scheelite VLuO₄ / r2SCAN meta-GGA / lattice contribution to the thermal conductivity at 300 K, maximized over direction (Boltzmann equation, r2SCAN functional): 6.73 W/m-K
MgSrBaAs₂ (Cmc2₁) / r²SCAN+rVV10 / lattice contribution to the thermal conductivity at 300 K, maximized over direction (Boltzmann equation, r2SCAN functional): 3.27 W/m-K
Ag₂Sr₃O₅ (I-4m2), temperature: 300 / r2SCAN meta-GGA (remark: without scattering by electrons; metallic, and in good metals electrons carry most of the heat; the lattice part leaves out scattering by electrons, so may be too high) / lattice contribution to the thermal conductivity at 300 K, maximized over direction (Boltzmann equation, r2SCAN functional): 4.09 W/m-K / average lattice thermal conductivity κ_L at 300 K without isotope scattering (Boltzmann transport equation, r2SCAN): 3.22 W/m-K / κ_ph,a (300 K, r2SCAN BTE): 4.09 W/m-K / κ_lat,b (300 K, BTE, r2SCAN): 4.09 W/m-K / lattice thermal conductivity along the c axis at 300 K (BTE, r2SCAN): 1.47 W/m-K
Cd4SeS3 (Pmn21) / r²SCAN+rVV10 / lattice contribution to the thermal conductivity at 300 K, maximized over direction (Boltzmann equation, r2SCAN functional): 5.97 W/m-K / gain in phonon thermal conductivity at 300 K on removing isotope scattering (r2SCAN with a dispersion correction): 2.0 %
SrSiTeO₆ (P312) / r2SCAN meta-GGA / lattice contribution to the thermal conductivity at 300 K, maximized over direction (Boltzmann equation, r2SCAN functional): 12.84 W/m-K / relative increase in r²SCAN κ_lat at T = 300 K on removing phonon-isotope scattering: 1.29 %
BaBS₃ (P2₁/c), temperature: 300 / r2SCAN meta-GGA / lattice contribution to the thermal conductivity at 300 K, maximized over direction (Boltzmann equation, r2SCAN functional): 1.62 W/m-K / average lattice thermal conductivity κ_L at 300 K without isotope scattering (Boltzmann transport equation, r2SCAN): 0.99 W/m-K / r2SCAN BTE 4ph share of heat-carrying phonon scattering at T = 300 K: 14.8 % / mean free path above which phonons carry half of the heat at 300 K (Boltzmann transport, r²SCAN): 14.5 nm / κ_ph,a (300 K, r2SCAN BTE): 1.04 W/m-K / κ_lat,b (300 K, BTE, r2SCAN): 0.81 W/m-K
ordered AlSb₀.₅As₀.₅ (I-42d) / r²SCAN+rVV10 / lattice contribution to the thermal conductivity at 300 K, maximized over direction (Boltzmann equation, r2SCAN functional): 42.71 W/m-K
Mg2Sn2As3P (C2) / r2SCAN meta-GGA / lattice contribution to the thermal conductivity at 300 K, maximized over direction (Boltzmann equation, r2SCAN functional): 14.16 W/m-K
LiAsO3 (C2/c) / r2SCAN meta-GGA / lattice contribution to the thermal conductivity at 300 K, maximized over direction (Boltzmann equation, r2SCAN functional): 2.99 W/m-K
Ga₂SrN₂ (R-3m) / r2SCAN meta-GGA / lattice contribution to the thermal conductivity at 300 K, maximized over direction (Boltzmann equation, r2SCAN functional): 15.89 W/m-K
LiAlSnSe4 (I-4) / r²SCAN+rVV10 / lattice contribution to the thermal conductivity at 300 K, maximized over direction (Boltzmann equation, r2SCAN functional): 6.27 W/m-K
SnPb₃Te₄ (R-3m), temperature: 300 / r²SCAN+rVV10 / lattice contribution to the thermal conductivity at 300 K, maximized over direction (Boltzmann equation, r2SCAN functional): 1.04 W/m-K / average lattice thermal conductivity κ_L at 300 K without isotope scattering (Boltzmann transport equation, r2SCAN): 1.04 W/m-K / r2SCAN BTE 4ph share of heat-carrying phonon scattering at T = 300 K: 18.8 % / mean free path above which phonons carry half of the heat at 300 K (Boltzmann transport, r²SCAN): 2.8 nm / κ_ph,a (300 K, r2SCAN BTE): 1.04 W/m-K / κ_lat,b (300 K, BTE, r2SCAN): 1.04 W/m-K
Zr₃Sc₄O₁₂ (P-1) / r2SCAN meta-GGA / lattice contribution to the thermal conductivity at 300 K, maximized over direction (Boltzmann equation, r2SCAN functional): 4.69 W/m-K
1T-GeS₂ / r²SCAN+rVV10 / lattice contribution to the thermal conductivity at 300 K, maximized over direction (Boltzmann equation, r2SCAN functional): 12.12 W/m-K
Mg3ZnTe4 (P-43m) / r²SCAN+rVV10 / lattice contribution to the thermal conductivity at 300 K, maximized over direction (Boltzmann equation, r2SCAN functional): 11.02 W/m-K
Sr3Al3N5 (P-1) / r2SCAN meta-GGA / lattice contribution to the thermal conductivity at 300 K, maximized over direction (Boltzmann equation, r2SCAN functional): 6.44 W/m-K
Al₄SiO₈ (C2/m) / r²SCAN+rVV10 / lattice contribution to the thermal conductivity at 300 K, maximized over direction (Boltzmann equation, r2SCAN functional): 42.87 W/m-K
Er2CTe (R-3m), temperature: 300 / r²SCAN+rVV10 (remark: without scattering by electrons; metallic, and in good metals electrons carry most of the heat; the lattice part leaves out scattering by electrons, so may be too high) / lattice contribution to the thermal conductivity at 300 K, maximized over direction (Boltzmann equation, r2SCAN functional): 8.38 W/m-K / average lattice thermal conductivity κ_L at 300 K without isotope scattering (Boltzmann transport equation, r2SCAN): 8.54 W/m-K / κ_ph,a (300 K, r2SCAN BTE): 8.00 W/m-K / κ_lat,b (300 K, BTE, r2SCAN): 8.00 W/m-K / lattice thermal conductivity along the c axis at 300 K (BTE, r2SCAN): 8.38 W/m-K
Al₅La₃O₁₂ garnet / r2SCAN meta-GGA / lattice contribution to the thermal conductivity at 300 K, maximized over direction (Boltzmann equation, r2SCAN functional): 7.52 W/m-K
In₂Zn₃Te₆ (C2), temperature: 300 / r2SCAN meta-GGA / lattice contribution to the thermal conductivity at 300 K, maximized over direction (Boltzmann equation, r2SCAN functional): 4.04 W/m-K / average lattice thermal conductivity κ_L at 300 K without isotope scattering (Boltzmann transport equation, r2SCAN): 3.91 W/m-K / r2SCAN BTE 4ph share of heat-carrying phonon scattering at T = 300 K: 10.6 % / mean free path above which phonons carry half of the heat at 300 K (Boltzmann transport, r²SCAN): 96.0 nm / κ_ph,a (300 K, r2SCAN BTE): 3.94 W/m-K / κ_lat,b (300 K, BTE, r2SCAN): 3.75 W/m-K
MgLi₂F₄ (P4₁22), temperature: 300 / r²SCAN+rVV10 / lattice contribution to the thermal conductivity at 300 K, maximized over direction (Boltzmann equation, r2SCAN functional): 5.66 W/m-K / average lattice thermal conductivity κ_L at 300 K without isotope scattering (Boltzmann transport equation, r2SCAN): 5.31 W/m-K / r2SCAN BTE 4ph share of heat-carrying phonon scattering at T = 300 K: 7.3 % / mean free path above which phonons carry half of the heat at 300 K (Boltzmann transport, r²SCAN): 27.4 nm / κ_ph,a (300 K, r2SCAN BTE): 5.11 W/m-K / κ_lat,b (300 K, BTE, r2SCAN): 5.11 W/m-K
ordered CdTe₀.₇₅Se₀.₂₅ (Pmm2) / r2SCAN meta-GGA / lattice contribution to the thermal conductivity at 300 K, maximized over direction (Boltzmann equation, r2SCAN functional): 4.31 W/m-K
wurtzite MgTe (P63mc) / r²SCAN+rVV10 / lattice contribution to the thermal conductivity at 300 K, maximized over direction (Boltzmann equation, r2SCAN functional): 15.16 W/m-K
GaAl7O12 (R-3) / r2SCAN meta-GGA / lattice contribution to the thermal conductivity at 300 K, maximized over direction (Boltzmann equation, r2SCAN functional): 20.52 W/m-K / relative increase in r²SCAN κ_lat at T = 300 K on removing phonon-isotope scattering: 0.4 %
BiCaO₃ (R3) / r2SCAN meta-GGA / lattice contribution to the thermal conductivity at 300 K, maximized over direction (Boltzmann equation, r2SCAN functional): 3.81 W/m-K
Zn₂HgTe₃ (Imm2), temperature: 300 / r²SCAN+rVV10 / lattice contribution to the thermal conductivity at 300 K, maximized over direction (Boltzmann equation, r2SCAN functional): 2.57 W/m-K / average lattice thermal conductivity κ_L at 300 K without isotope scattering (Boltzmann transport equation, r2SCAN): 2.14 W/m-K / r2SCAN BTE 4ph share of heat-carrying phonon scattering at T = 300 K: 29.5 % / mean free path above which phonons carry half of the heat at 300 K (Boltzmann transport, r²SCAN): 53.1 nm / κ_ph,a (300 K, r2SCAN BTE): 1.83 W/m-K / κ_lat,b (300 K, BTE, r2SCAN): 2.57 W/m-K
Al₂GaN₃ (Cmc2₁), temperature: 300 / r2SCAN meta-GGA / lattice contribution to the thermal conductivity at 300 K, maximized over direction (Boltzmann equation, r2SCAN functional): 113.31 W/m-K / average lattice thermal conductivity κ_L at 300 K without isotope scattering (Boltzmann transport equation, r2SCAN): 113.74 W/m-K / r2SCAN BTE 4ph share of heat-carrying phonon scattering at T = 300 K: 2.0 % / mean free path above which phonons carry half of the heat at 300 K (Boltzmann transport, r²SCAN): 640.7 nm / κ_ph,a (300 K, r2SCAN BTE): 106.24 W/m-K / κ_lat,b (300 K, BTE, r2SCAN): 109.73 W/m-K
SnMgAsP (Cc), temperature: 300 / r2SCAN meta-GGA / lattice contribution to the thermal conductivity at 300 K, maximized over direction (Boltzmann equation, r2SCAN functional): 15.80 W/m-K / average lattice thermal conductivity κ_L at 300 K without isotope scattering (Boltzmann transport equation, r2SCAN): 14.23 W/m-K / r2SCAN BTE 4ph share of heat-carrying phonon scattering at T = 300 K: 8.3 % / mean free path above which phonons carry half of the heat at 300 K (Boltzmann transport, r²SCAN): 217.4 nm / κ_ph,a (300 K, r2SCAN BTE): 13.05 W/m-K / κ_lat,b (300 K, BTE, r2SCAN): 12.55 W/m-K
As2O5 (P212121) / r²SCAN+rVV10 / lattice contribution to the thermal conductivity at 300 K, maximized over direction (Boltzmann equation, r2SCAN functional): 9.44 W/m-K
Mg2Ge3O8 (C2/m), temperature: 300 / r2SCAN meta-GGA / lattice contribution to the thermal conductivity at 300 K, maximized over direction (Boltzmann equation, r2SCAN functional): 27.68 W/m-K / average lattice thermal conductivity κ_L at 300 K without isotope scattering (Boltzmann transport equation, r2SCAN): 23.55 W/m-K / r2SCAN BTE 4ph share of heat-carrying phonon scattering at T = 300 K: 2.1 % / mean free path above which phonons carry half of the heat at 300 K (Boltzmann transport, r²SCAN): 97.1 nm / κ_ph,a (300 K, r2SCAN BTE): 21.18 W/m-K / κ_lat,b (300 K, BTE, r2SCAN): 27.68 W/m-K
Cu2In2Te3S (C2) / r²SCAN+rVV10 / lattice contribution to the thermal conductivity at 300 K, maximized over direction (Boltzmann equation, r2SCAN functional): 5.82 W/m-K
Al₂GeSe (I-42d) / r2SCAN meta-GGA / lattice contribution to the thermal conductivity at 300 K, maximized over direction (Boltzmann equation, r2SCAN functional): 22.82 W/m-K